According to r²SCAN, cubic Ru<sub>3</sub>Sn<sub>4</sub>Sb<sub>3</sub> (Im-3m, cubic) has a magnetic moment of 0.00 μB/atom.